Q: What does DFT-r2SCAN give for neutral vanadium on the P site in zirconium vanadium phosphide ZrVP (Pnma) (supercell of 24 atoms)?
A: The density of states N(E) averaged over approximately E$_{F}$ ± 0.4 eV is 0.568 states/eV per atom.

Task: estimate the DFT-PBEsol result for Al substituting for Si (5-fold site) in LaIrSi3 (I4mm) (3.7% Al).
Answer: density of states N(E) averaged over approximately E$_{F}$ ± 0.4 eV 0.323 states/eV per atom

Task: estimate the WC result for a Ta dopant on a Ti site (TaTi) (site 2 of 3) in titanium niobium carbide Ti$_{3}$NbC$_{2}$ (Imm2) (8.33% Ta doping).
Answer: density of states N(E) averaged over approximately E$_{F}$ ± 0.4 eV 0.648 states/eV per atom

Task: estimate the LAK result for PtPdSi (I-4m2).
Answer: density of states N(E) averaged over approximately E$_{F}$ ± 0.4 eV 0.369 states/eV per atom

Task: estimate the DFT-r2SCAN result for W substituting for Mo in Ti3MoCN3 (Amm2) (1 in 4).
Answer: density of states N(E) averaged over approximately E$_{F}$ ± 0.4 eV 0.335 states/eV per atom

Task: estimate the TPSS result for a neutral H interstitial ($\mathrm{H_{i}}$) in Si$_{2}$GeSn (P3m1) (supercell of 32 atoms).
Answer: density of states N(E) averaged over approximately E$_{F}$ ± 0.4 eV 0.128 states/eV per atom

Q: What does DFT-PBE give for ZrTa2C3 (P-3m1)?
A: The density of states N(E) averaged over approximately E$_{F}$ ± 0.4 eV is 0.297 states/eV per atom.

Task: estimate the AM05 result for SnSiGe$_{2}$ (P-4m2).
Answer: density of states N(E) averaged over approximately E$_{F}$ ± 0.4 eV 0.054 states/eV per atom and formation energy referenced to the F-43m phases of SiGe and SnGe 44.02 meV per atom

Task: estimate the DFT-PBEsol result for intermetallic TaNbCo$_{4}$ (F-43m).
Answer: density of states N(E) averaged over approximately E$_{F}$ ± 0.4 eV 1.522 states/eV per atom, spin polarization around the Fermi energy -5.57 % and largest single-site spin moment (m$_{max}$) 0.186 Bohr magnetons

Task: estimate the DFT-r2SCAN result for a Ge dopant on a Si site (GeSi) (site 1 of 2) in platinum palladium silicide PtPdSi$_{2}$ (P2$_{1}$/m) (6.25% Ge doping).
Answer: density of states N(E) averaged over approximately E$_{F}$ ± 0.4 eV 0.244 states/eV per atom

Task: estimate the vdW-DF-C09 result for a neutral Li vacancy in LiFeP (P4/nmm) (24-atom cell).
Answer: density of states N(E) averaged over approximately E$_{F}$ ± 0.4 eV 0.711 states/eV per atom

Task: estimate the DFT-PBE result for a neutral vacancy on the B sublattice (VB) in rhenium boride Re$_{7}$B$_{3}$ (P6$_{3}$mc) (supercell of 40 atoms).
Answer: density of states N(E) averaged over approximately E$_{F}$ ± 0.4 eV 0.534 states/eV per atom

Q: What does BLYP give for neutral Sn on the Mn site (SnMn) in intermetallic AuMnSn (F-43m) (supercell of 24 atoms)?
A: The density of states N(E) averaged over approximately E$_{F}$ ± 0.4 eV is 0.337 states/eV per atom, the spin polarization around the Fermi energy is 13.53 %, the total spin moment per cell is 27.83 Bohr magnetons and the largest single-site spin moment (m$_{max}$) is 3.875 Bohr magnetons.

Q: What does DFT (LDA) give for W3MoSi8 (Cmmm)?
A: The density of states N(E) averaged over approximately E$_{F}$ ± 0.4 eV is 0.124 states/eV per atom.

Q: What does rev-vdW-DF2 give for PtZrS$_{2}$Se$_{2}$ (P3m1)?
A: The density of states N(E) averaged over approximately E$_{F}$ ± 0.4 eV is 0.141 states/eV per atom.

Q: What does vdW-DF-cx give for Cu$_{2}$SiO$_{4}$ (I4$_{1}$/amd)?
A: The density of states N(E) averaged over approximately E$_{F}$ ± 0.4 eV is 0.610 states/eV per atom and the largest single-site spin moment (m$_{max}$) is 0.002 Bohr magnetons.